DFT results

At the AM05+U level, Ir substituting for Sr in tetragonal SrCuO2 (on 1 of 8 sublattice sites) shows a density of states within about 0.4 eV of the Fermi level of 0.154 states/eV per atom.